Calculated properties

1. Li4Ag2BiSb (P-4m2): LAK (remark: doubtful: it includes the strain energy of another functional's geometry) energy of mixing from Li2AgBi and Li2AgSb in the F-43m structure 2.200 meV/atom